Calculated properties

Ru(EtCp) adsorbed on Al-terminated RuAl(100) | r²SCAN+rVV10//rev-vdW-DF2 (remark: the same calculation in rev-vdW-DF2 missed its lab check) | energy of formation from Ru(s), CH₄(g) and H₂(g): 6.75 eV
adsorbed cyclo-C(CH₂CH₃)CH₂CHCHCHCH on the (0001) surface of ruthenium | optB88-vdW//rev-vdW-DF2 (remark: the same calculation in rev-vdW-DF2 missed its lab check) | formation energy with CH₄(g) and H₂(g) as reference states: 5.07 eV
Zn(C2H5)2F adsorbed on W(110) | RPBE//rev-vdW-DF2 (remark: the same calculation in rev-vdW-DF2 missed its lab check; an adsorbate has partly split; some starts fell apart, so it may be short-lived) | formation energy referenced to solid Zn and gas-phase CH₄, HF and H₂: 2.54 eV
adsorbed cyclo-CCCH₂CHCCHCHCH₂ on the (211) surface of rhodium | RPBE//rev-vdW-DF2 (remark: the same calculation in rev-vdW-DF2 missed its lab check) | formation energy with CH₄(g) and H₂(g) as reference states: 10.68 eV
MoCl adsorbed on Mo(110) with an Si precoverage of 14.3 nm⁻², 1.12 nm² of surface per periodic cell | RPBE//rev-vdW-DF2 (remark: the same calculation in rev-vdW-DF2 missed its lab check on clean surfaces; the surface itself rearranges) | energy of formation from Mo(s), HCl(g) and H₂(g): -0.84 eV | adsorption energy difference from the bare surface (positive if weaker): -0.39 eV
N(CH₃)₂ adsorbate on the silicon-terminated (111) face of TiSi₂ in the C54 structure | RPBE//rev-vdW-DF2 (remark: the same calculation in rev-vdW-DF2 missed its lab check) | reaction energy to form it from the gases CH₄, NH₃ and H₂: 2.11 eV
molecule of O₂ occupying an interstice of an amorphous InGaZnO₄ network quenched at 270 kelvin per picosecond, cavity-adjacent site, triplet η¹-O₂ on In when q = 0, r(In–O) = 2.57 Å, terminal O not metal-coordinated, EC − EF = 0, relative to O₂(g) | HISS (remark: a learned potential made the glass; not checked against measurements, and a related check on crystals missed; without dispersion; one site in one model) | defect formation energy, q = 0: 0.50 eV | defect formation energy, q = -1: -0.68 eV | defect formation energy, q = -2: -1.23 eV
substitutional F at the O site in a-InGaZnO with In:Ga:Zn = 1:1:4, O site with bonds to Ga (1.85, 1.85 Å) and Zn (1.92 Å) before defect formation, εF at the CBM, μ = ½E(F₂) and ½E(O₂) | DD-PBE0 (remark: a learned potential made the glass; not checked against measurements; one site in one model; the ion has left its site, so it's more like an interstitial near a neutral vacancy; includes a lasting rearrangement of the glass) | defect formation energy, q = -1: 0.36 eV
SiCl₂N(CH₃)₂ adsorbate on CoSi₂(111), Si-terminated | optB88-vdW//rev-vdW-DF2 (remark: the same calculation in rev-vdW-DF2 missed its lab check) | E_f vs. CH₄(g), NH₃(g), SiH₄(g), HCl(g) and H₂(g): -1.94 eV
an O vacancy near the interface of SiO2 on the polar faces of GaN, 0.7 Å into the amorphous SiO2 from interface 1, the Ga face, (0001), of GaN against SiO2, at a site bonded to 2 Ga + 1 Si, Fermi level at the VBM of GaN, against O2 molecules | r2SCAN (remark: one site in one model; includes a wider rearrangement of the stack; not checked against measurements) | formation energy (q = -2): 10.74 eV
Ti(CH3CH(CH3)O)2(NH) adsorbed on N/Ti-terminated TiN(100) | RPBE//rev-vdW-DF2 (remark: the same calculation in rev-vdW-DF2 missed its lab check) | ΔEf (vs. Ti(s), CH₄(g), H₂O(g), NH₃(g), H₂(g)): 2.73 eV
nitrogen incorporated in place of oxygen in an amorphous In-Ga-O network (In-to-Ga ratio of 2 to 1), mean over 3 sites with 4 In around the defect's anion, Fermi level at the conduction band minimum, against ½N2 and ½O2 | HSE06 (remark: a learned potential made the glass; not checked against measurements, and a related check on crystals missed) | defect formation energy, q = -1: 3.91 eV
BOC(CF3)(CHC(CF3)(O)) adsorbed on Cu(111) | r²SCAN+rVV10//rev-vdW-DF2 (remark: the same calculation in rev-vdW-DF2 missed its lab check) | E_f vs. BH₃(g), H₂O(g), CH₄(g), HF(g) and H₂(g): 9.06 eV
interstitial molecular O₂ in amorphous indium gallium oxide (In:Ga = 1:5), void-adjacent site where it sits as triplet O₂ in charge state 0, neither O bonded to a metal, EF at the CBM, relative to O₂ gas | r2SCAN (remark: a learned potential made the glass; not checked against measurements, and a related check on crystals missed; without dispersion; one site in one model; includes a lasting rearrangement of the glass) | defect formation energy, q = -1: 0.07 eV | defect formation energy, q = -2: -0.35 eV
nitrogen incorporated in place of oxygen in an amorphous In-Zn-O network (In-to-Zn ratio of 1 to 1), O site with bonds to Zn (1.87, 1.95 Å) and In (2.03 Å) before defect formation, εF at the CBM, μ = ½E(N₂) and ½E(O₂) | r2SCAN (remark: a learned potential made the glass; not checked against measurements, and a related check on crystals missed; one site in one model) | defect formation energy, q = +1: 4.89 eV | defect formation energy, q = -1: 4.32 eV
CH₂NH₂ adsorbate on Al₃Ta(110), Al-terminated | optB88-vdW//rev-vdW-DF2 (remark: the same calculation in rev-vdW-DF2 missed its lab check) | reaction energy to form it from the gases CH₄, NH₃ and H₂: 0.25 eV
Cl_i in a-In-Ga-Zn-O (In:Ga:Zn = 5:1:6), averaged over sites, EF = CBM, ½Cl₂ reference | HSE06 (relaxed in HSE06) (remark: a learned potential made the glass; not checked against measurements) | defect formation energy, q = -1: -0.47 eV
O_i in a-In-Ga-Zn-O (In:Ga:Zn = 1:3:2), at a site where it rests at charge 0 as a peroxide ion, with O bonded to Ga at 1.87 Å, Zn at 2.03 Å, and O bonded to Zn at 2.13 Å, In at 2.20 Å, Fermi level at the conduction band minimum, against ½O2 | r2SCAN (remark: a learned potential made the glass; not checked against measurements, and a related check on crystals missed; one site in one model) | defect formation energy, q = -2: -1.04 eV
CH₃N(CH)CH/Ni(111) adsorption system | r²SCAN+rVV10//rev-vdW-DF2 (remark: the same calculation in rev-vdW-DF2 missed its lab check) | reaction energy to form it from the gases CH₄, NH₃ and H₂: 3.87 eV
SiH₃SiH₂SiH₂ on tetragonal WSi₂(112) with Si termination | RPBE//rev-vdW-DF2 (remark: the same calculation in rev-vdW-DF2 missed its lab check) | formation energy with SiH₄(g) and H₂(g) as reference states: -0.23 eV
B atom adsorbed on IrSi(011), Si-terminated, in the setting with b < a < c | rev-vdW-DF2 (remark: this method missed its lab check) | formation energy with BH₃(g) and H₂(g) as reference states: -0.14 eV
CH2CN adsorbed on Ni-terminated δ-Ni2Si(100) (axes b < a < c) | r²SCAN+rVV10//rev-vdW-DF2 (remark: the same calculation in rev-vdW-DF2 missed its lab check) | reaction energy to form it from the gases CH₄, NH₃ and H₂: 2.85 eV
CH3N(CH2)CH3 adsorbed on Al/Ni-terminated NiAl(110) | RPBE//rev-vdW-DF2 (remark: the same calculation in rev-vdW-DF2 missed its lab check) | reaction energy to form it from the gases CH₄, NH₃ and H₂: 3.94 eV
near-interfacial V_O in an amorphous HfO₂/InGaZn₄O₇ bilayer, both layers amorphous, distance to interface 1 = 5.5 Å, in a-InGaZn₄O₇, neighbors 1 × In, 3 × Zn, EF − E_VBM(a-InGaZn₄O₇) = 0, μ from the O₂ molecule | r2SCAN (remark: one site in one model; not checked against measurements) | formation energy (q = 0): 3.91 eV
IrO(MeCp) adsorbed on Ir(111) | RPBE//rev-vdW-DF2 (remark: the same calculation in rev-vdW-DF2 missed its lab check) | formation energy referenced to solid Ir and gas-phase CH₄, H₂O and H₂: 8.32 eV
F on O's site in amorphous In-Ga-Zn oxide (In:Ga:Zn = 5:1:3), mean over sites, Fermi level at the conduction band minimum, against ½F2 and ½O2 | HSE06 (relaxed in HSE06) (remark: a learned potential made the glass; not checked against measurements; some sites trap no further electrons) | defect formation energy, q = +1: -1.18 eV
Sc(cyclo[C(CH2)CHCHCHCH]) adsorbed on Al/Sc-terminated Al3Sc(111) | RPBE//rev-vdW-DF2 (remark: the same calculation in rev-vdW-DF2 missed its lab check) | energy of formation from Sc(s), CH₄(g) and H₂(g): 6.20 eV
near-interfacial V_O in an amorphous Al₂O₃/SiO₂ bilayer, both layers amorphous, 0.5 Å into the a-Al₂O₃ layer from interface 2, bonded to 3 Al, EF at EV(a-Al₂O₃), reference: O₂ molecules | HISS (remark: one site in one model; includes a wider rearrangement of the stack; not converged with the cell's size; not checked against measurements) | formation energy (q = +1): 2.60 eV
Ta((CH3)3CN)(N(CH3)2)(NH3) adsorbed on N-terminated ε-TaN(10-11) | rev-vdW-DF2 (remark: this method missed its lab check) | formation energy referenced to solid Ta and gas-phase CH₄, NH₃ and H₂: 0.33 eV
CCHCHCHC adsorbed on the (110) facet of tetragonal-phase MoSi₂ terminated by molybdenum and silicon | rev-vdW-DF2 (remark: this method missed its lab check) | formation energy with CH₄(g) and H₂(g) as reference states: 5.17 eV
incorporated water (one molecule, as H2O or two hydroxyls) in amorphous In-Ga-Zn-O with [In]:[Ga]:[Zn] = 1:3:6, mean over sites beside voids, Fermi level at the conduction band minimum, against water vapour | HISS (remark: a learned potential made the glass; not checked against measurements, and a related check on crystals missed; without dispersion) | formation energy (charge 0, as two hydroxyls): -1.16 eV | formation energy (charge 0, as a whole molecule): -0.65 eV
Ti(CH3CH(CH3)O)3 adsorbed on Al-terminated γ-TiAl(110) | RPBE//rev-vdW-DF2 (remark: the same calculation in rev-vdW-DF2 missed its lab check) | formation energy referenced to solid Ti and gas-phase CH₄, H₂O and H₂: 3.98 eV